Calculations on an O atom (bonded to 2 In and 1 Ga; to 3 In and 1 Ga without the defect; 3.39 Å from the defect) at interstitial H (charge +1; as a hydroxyl; nearest metals Ga at 2.5 Å, In at 2.7 Å, Zn at 3.0 Å, In at 3.2 Å and Ga at 3.6 Å) in InGaZnO4 (amorphous, quench rate = 270 K/ps) with LAK on r2SCAN geometries (remark: such values missed their lab check; a learned potential made the glass; the sign means little, as η is near 1) yield a ¹⁷O quadrupole coupling C_Q (eQV_zz/h) of -4.41 MHz. With DFT (r2SCAN), we obtain for an O atom (bonded to 2 In and 1 Ga; 2.94 Å from the defect) at interstitial H (charge -1; as H on metal; nearest metals In at 1.9 Å, In at 2.0 Å, Zn at 2.8 Å, In at 2.9 Å and Ga at 3.2 Å) in amorphous In-Ga-Zn oxide (In:Ga:Zn = 1:4:1) (remark: such values missed their lab check; a learned potential made the glass; usually not the lowest form at this charge) a ¹⁷O quadrupole coupling C_Q (eQV_zz/h) of 4.96 MHz and a quadrupolar asymmetry of 0.60. With DFT (r2SCAN), we obtain for an O atom (bonded to 4 In; 2.90 Å from the defect) at interstitial H (charge -1; as a hydroxyl; nearest metals In at 2.6 Å, Zn at 2.6 Å, In at 2.7 Å, In at 2.8 Å and Zn at 2.9 Å) in amorphous multicomponent oxide with In, Ga and Zn cations in a mole ratio of 10:1:1 (remark: such values missed their lab check; a learned potential made the glass; it may ionize in a larger cell; metals trap two of the electrons, and in HSE06 such forms are almost never as stable as charge +1) a ¹⁷O quadrupole coupling C_Q (eQV_zz/h) of 3.85 MHz and a quadrupolar asymmetry of 0.12. Calculations on an O atom (bonded to 2 In and 2 Zn at 1.91 to 2.32 Å) in amorphous multicomponent oxide with In, Ga and Zn cations in a mole ratio of 5:1:6 (defect-free, quenched sample 4) with DFT (r2SCAN) (remark: such values missed their lab check; a learned potential made the glass; the sign means little, as η is near 1) yield a ¹⁷O quadrupole coupling C_Q (eQV_zz/h) of 2.42 MHz and a quadrupolar asymmetry of 0.94. With LAK on r2SCAN geometries, we obtain for an O atom (bonded to 2 In and 2 Zn; 3.19 Å from the defect) at an O vacancy holding one H (charge -1; as H on metal; the missing O was bonded to 2 In and 1 Zn; nearest metals In at 1.6 Å, In at 1.8 Å, Zn at 2.3 Å, In at 3.2 Å and In at 3.3 Å) in amorphous In-Zn oxide (In:Zn = 1:1) (remark: such values missed their lab check; a learned potential made the glass; the structure isn't a minimum in HSE06; it may ionize in a larger cell; metals trap two of the electrons, and in HSE06 such forms are almost never as stable as charge +1; the sign means little, as η is near 1) a ¹⁷O quadrupole coupling C_Q (eQV_zz/h) of -1.75 MHz. Calculations on an O atom (bonded to 1 In and 3 Ga; 3.47 Å from the defect) at interstitial H (charge -1; as H on metal; nearest metals Ga at 1.6 Å, In at 1.8 Å, Ga at 3.3 Å, In at 3.3 Å and In at 3.5 Å) in indium gallium oxide (amorphous, 1 In per 1 Ga) with DFT (r2SCAN) (remark: such values missed their lab check; a learned potential made the glass; usually not the lowest form at this charge; includes a lasting rearrangement of the glass) yield a ¹⁷O quadrupole coupling C_Q (eQV_zz/h) of 1.93 MHz and a quadrupolar asymmetry of 0.53. With HSE06 on r2SCAN geometries, we obtain for an O atom (bonded to 3 In and 1 Zn; 3.78 Å from the defect) at interstitial H (charge +1; as a hydroxyl; nearest metals Zn at 2.5 Å, In at 2.6 Å, In at 2.9 Å, In at 3.1 Å and Ga at 3.2 Å) in amorphous multicomponent oxide with In, Ga and Zn cations in a mole ratio of 4:2:3 (remark: such values missed their lab check; a learned potential made the glass) a ¹⁷O quadrupole coupling C_Q (eQV_zz/h) of 2.67 MHz. With LAK on r2SCAN geometries, we obtain for an O atom (bonded to 2 In and 2 Zn; 3.01 Å from the defect) at interstitial H (charge +1; as a hydroxyl; nearest metals Zn at 2.5 Å, Zn at 2.6 Å, In at 2.8 Å, Zn at 2.9 Å and Zn at 3.0 Å) in amorphous multicomponent oxide with In, Ga and Zn cations in a mole ratio of 2:1:2 (remark: such values missed their lab check; a learned potential made the glass) a ¹⁷O quadrupole coupling C_Q (eQV_zz/h) of 3.31 MHz. With DFT (r2SCAN), we obtain for an O atom (of a hydroxyl; neighbours In at 2.19 Å (which has 6 O), In at 2.23 Å (6 O), In at 2.40 Å (5 O); H at 0.980 Å; 0.98 Å from the defect) at interstitial H (charge +1; as a hydroxyl; nearest metals In at 2.6 Å, In at 2.6 Å, In at 2.9 Å, In at 3.2 Å and Ga at 3.4 Å) in indium gallium oxide (amorphous, 2 In per 1 Ga) (remark: such values missed their lab check; a learned potential made the glass) a ¹⁷O quadrupole coupling C_Q (eQV_zz/h) of -5.92 MHz and a quadrupolar asymmetry of 0.46. With DFT (r2SCAN), we obtain for an O atom (bonded to 3 Ga; 3.37 Å from the defect) at an O vacancy holding two H (charge +2; as one H on metal and a hydroxyl; the missing O was bonded to 1 In and 3 Ga; nearest metals Ga at 1.9 Å, Ga at 2.2 Å, Ga at 2.3 Å, In at 2.5 Å and Ga at 3.6 Å) in indium gallium oxide (amorphous, 1 In per 5 Ga) (remark: such values missed their lab check; a learned potential made the glass) a ¹⁷O quadrupole coupling C_Q (eQV_zz/h) of 5.92 MHz and a quadrupolar asymmetry of 0.61. With DFT (r2SCAN), we obtain for an O atom (bonded to 1 In, 1 Ga and 2 Zn; 2.50 Å from the defect) at an O vacancy holding two H (charge 0; as two H on metals; the missing O was bonded to 1 In and 3 Zn; nearest metals Zn at 1.8 Å, In at 2.1 Å, Zn at 2.1 Å, Zn at 2.6 Å and Zn at 3.5 Å) in amorphous multicomponent oxide with In, Ga and Zn cations in a mole ratio of 1:1:2 (remark: such values missed their lab check; a learned potential made the glass) a ¹⁷O quadrupole coupling C_Q (eQV_zz/h) of 4.28 MHz and a quadrupolar asymmetry of 0.29. With HSE06 on r2SCAN geometries, we obtain for an O atom (bonded to 4 In; 2.46 Å from the defect) at an O vacancy holding two H (charge +2; as one H on metal and a hydroxyl; the missing O was bonded to 4 In; nearest metals In at 2.1 Å, In at 2.2 Å, In at 2.7 Å, In at 3.1 Å and In at 3.5 Å) in indium zinc oxide (amorphous, 2 In per 1 Zn) (remark: such values missed their lab check; a learned potential made the glass) a ¹⁷O quadrupole coupling C_Q (eQV_zz/h) of -1.96 MHz. With HSE06 on r2SCAN geometries, we obtain for an O atom (bonded to 1 In and 3 Zn; 3.39 Å from the defect) at interstitial H (charge +1; as a hydroxyl; nearest metals Ga at 2.5 Å, Zn at 2.6 Å, In at 2.7 Å, Zn at 2.8 Å and In at 3.0 Å) in amorphous In-Ga-Zn oxide (In:Ga:Zn = 2:1:1) (remark: such values missed their lab check; a learned potential made the glass; includes a lasting rearrangement of the glass) a ¹⁷O quadrupole coupling C_Q (eQV_zz/h) of 0.96 MHz. Calculations on an O atom (bonded to 2 Ga and 1 Zn; 3.01 Å from the defect) at an O vacancy holding two H (charge +2; as one H on metal and a hydroxyl; the missing O was bonded to 2 In, 1 Ga and 1 Zn; nearest metals Ga at 1.7 Å, In at 2.2 Å, Zn at 2.6 Å, In at 2.7 Å and Ga at 3.7 Å) in amorphous multicomponent oxide with In, Ga and Zn cations in a mole ratio of 1:3:2 with LAK on r2SCAN geometries (remark: such values missed their lab check; a learned potential made the glass; the sign means little, as η is near 1) yield a ¹⁷O quadrupole coupling C_Q (eQV_zz/h) of -4.55 MHz. With HSE06 on r2SCAN geometries, we obtain for an O atom (bonded to 2 In and 1 Ga; 3.90 Å from the defect) at interstitial H (charge -1; as a hydroxyl; nearest metals In at 2.6 Å, In at 2.8 Å, Ga at 2.9 Å, Ga at 3.0 Å and Ga at 3.4 Å) in indium gallium oxide (amorphous, 1 In per 2 Ga) (remark: such values missed their lab check; a learned potential made the glass; metals trap two of the electrons, and in HSE06 such forms are almost never as stable as charge +1) a ¹⁷O quadrupole coupling C_Q (eQV_zz/h) of 5.95 MHz. With LAK on r2SCAN geometries, we obtain for an O atom (bonded to 3 Ga; 2.68 Å from the defect) at interstitial H (charge -1; as a hydroxyl; nearest metals Ga at 2.4 Å, Ga at 2.5 Å, Ga at 2.5 Å, Ga at 2.6 Å and Ga at 2.7 Å) in amorphous-phase Ga2O3 (remark: such values missed their lab check; a learned potential made the glass; metals trap two of the electrons, and in HSE06 such forms are almost never as stable as charge +1; includes a lasting rearrangement of the glass) a ¹⁷O quadrupole coupling C_Q (eQV_zz/h) of 5.06 MHz. Calculations on an O atom (bonded to 3 In; 3.81 Å from the defect) at interstitial H (charge -1; as H on metal; nearest metals In at 1.8 Å, Zn at 1.9 Å, In at 2.7 Å, Zn at 2.8 Å and Zn at 3.6 Å) in amorphous multicomponent oxide with In, Ga and Zn cations in a mole ratio of 5:1:3 with DFT (r2SCAN) (remark: such values missed their lab check; a learned potential made the glass; usually not the lowest form at this charge) yield a ¹⁷O quadrupole coupling C_Q (eQV_zz/h) of 4.94 MHz and a quadrupolar asymmetry of 0.23. With LAK on r2SCAN geometries, we obtain for an O atom (bonded to 2 In and 1 Ga at 1.86 to 2.11 Å) in amorphous multicomponent oxide with In, Ga and Zn cations in a mole ratio of 3:1:2 (defect-free, quenched sample 1) (remark: such values missed their lab check; a learned potential made the glass) a ¹⁷O quadrupole coupling C_Q (eQV_zz/h) of 4.96 MHz. Calculations on an O atom (bonded to 2 In and 1 Zn; 2.79 Å from the defect) at an O vacancy (charge +2; the missing O was bonded to 3 In; nearest metals In at 2.1 Å, In at 2.2 Å, In at 2.3 Å, In at 3.2 Å and In at 3.3 Å) in amorphous In-Ga-Zn oxide (In:Ga:Zn = 3:1:1) with DFT (r2SCAN) (remark: such values missed their lab check; a learned potential made the glass) yield a ¹⁷O quadrupole coupling C_Q (eQV_zz/h) of -5.33 MHz and a quadrupolar asymmetry of 0.70. With HSE06 on r2SCAN geometries, we obtain for an O atom (bonded to 1 In, 1 Ga and 1 Zn; 2.59 Å from the defect) at interstitial H (charge -1; as H on metal; nearest metals Ga at 1.8 Å, In at 2.0 Å, Ga at 2.8 Å, Ga at 3.0 Å and Ga at 3.2 Å) in amorphous multicomponent oxide with In, Ga and Zn cations in a mole ratio of 2:3:1 (remark: such values missed their lab check; a learned potential made the glass; usually not the lowest form at this charge) a ¹⁷O quadrupole coupling C_Q (eQV_zz/h) of 5.05 MHz. Calculations on an O atom (bonded to 3 In and 1 Ga; 3.02 Å from the defect) at interstitial H (charge +1; as a hydroxyl; nearest metals In at 2.6 Å, Ga at 2.6 Å, In at 2.7 Å, Ga at 2.7 Å and Ga at 3.0 Å) in amorphous multicomponent oxide with In, Ga and Zn cations in a mole ratio of 2:2:1 with DFT (r2SCAN) (remark: such values missed their lab check; a learned potential made the glass) yield a ¹⁷O quadrupole coupling C_Q (eQV_zz/h) of 2.55 MHz and a quadrupolar asymmetry of 0.55. Calculations on an O atom (bonded to 3 In at 2.06 to 2.18 Å) in amorphous In-Ga-Zn oxide (In:Ga:Zn = 4:1:1) (defect-free, quenched sample 1) with LAK on r2SCAN geometries (remark: such values missed their lab check; a learned potential made the glass) yield a ¹⁷O quadrupole coupling C_Q (eQV_zz/h) of 5.32 MHz. Calculations on an O atom (bonded to 3 Ga; 3.51 Å from the defect) at interstitial H (charge -1; as a hydroxyl; nearest metals Ga at 2.4 Å, Zn at 2.4 Å, Ga at 2.7 Å, Ga at 2.8 Å and Ga at 2.8 Å) in amorphous Ga-Zn oxide (Ga:Zn = 1:1) with LAK on r2SCAN geometries (remark: such values missed their lab check; a learned potential made the glass; metals trap two of the electrons, and in HSE06 such forms are almost never as stable as charge +1; includes a lasting rearrangement of the glass) yield a ¹⁷O quadrupole coupling C_Q (eQV_zz/h) of 5.80 MHz. With DFT (r2SCAN), we obtain for an O atom (bonded to 4 In at 2.12 to 2.27 Å) in indium gallium oxide (amorphous, 3 In per 1 Ga) (defect-free, quenched sample 3) (remark: such values missed their lab check; a learned potential made the glass) a ¹⁷O quadrupole coupling C_Q (eQV_zz/h) of -1.70 MHz and a quadrupolar asymmetry of 0.32. Calculations on an O atom (of a hydroxyl; neighbours Ga at 1.87 Å (which has 4 O), In at 2.13 Å (5 O); H at 1.001 Å; 1.0 Å from the defect) at interstitial H (charge +1; as a hydroxyl; nearest metals In at 2.5 Å, Ga at 2.5 Å, In at 2.6 Å, Ga at 3.0 Å and Ga at 3.0 Å) in amorphous multicomponent oxide with In, Ga and Zn cations in a mole ratio of 1:2:1 with HSE06 on r2SCAN geometries (remark: such values missed their lab check; a learned potential made the glass; includes a lasting rearrangement of the glass) yield a ¹⁷O quadrupole coupling C_Q (eQV_zz/h) of 7.41 MHz and a quadrupolar asymmetry of 0.47. Calculations on an O atom (bonded to 4 In at 2.09 to 2.40 Å) (the lower in coupling of 2 such) in indium zinc oxide (amorphous, 5 In per 1 Zn) (defect-free, quenched sample 2) with DFT (r2SCAN) (remark: such values missed their lab check; a learned potential made the glass; the sign means little, as η is near 1) yield a ¹⁷O quadrupole coupling C_Q (eQV_zz/h) of 2.71 MHz and a quadrupolar asymmetry of 0.98. With HSE06 on r2SCAN geometries, we obtain for an O atom (bonded to 3 In; 3.19 Å from the defect) at an O vacancy holding two H (charge 0; as two H on metals; the missing O was bonded to 4 In; nearest metals In at 2.1 Å, In at 2.4 Å, In at 2.7 Å, In at 2.8 Å and In at 3.5 Å) in amorphous-phase In2O3 (remark: such values missed their lab check; a learned potential made the glass; includes a lasting rearrangement of the glass) a ¹⁷O quadrupole coupling C_Q (eQV_zz/h) of 5.10 MHz. With HSE06 on r2SCAN geometries, we obtain for an O atom (bonded to 3 In and 1 Zn; to 2 In and 1 Zn without the defect; 3.36 Å from the defect) at interstitial H (charge -1; as H on metal; nearest metals Ga at 1.5 Å, In at 2.3 Å, Zn at 2.5 Å, Zn at 2.5 Å and Zn at 3.1 Å) in amorphous multicomponent oxide with In, Ga and Zn cations in a mole ratio of 1:1:4 (remark: such values missed their lab check; a learned potential made the glass; usually not the lowest form at this charge; includes a lasting rearrangement of the glass) a ¹⁷O quadrupole coupling C_Q (eQV_zz/h) of 2.30 MHz.